Calculated properties

Formula  Symmetry  Functional  Result
CsCuF4  P4/mmm, no. 123  DFT-r2SCAN  largest site-resolved magnetic moment 1.06 Bohr magnetons; μ_0M_s 0.00 T; lowest energy among non-FM spin configurations, referenced to FM -270.2 meV per magnetic atom
MgTi2H6  Immm, no. 71  DFT-r2SCAN  largest site-resolved magnetic moment 0.45 Bohr magnetons; μ_0M_s 0.00 T; Fermi-level spin polarization magnitude 0.0 %; lowest energy among non-FM spin configurations, referenced to FM -14 meV per magnetic atom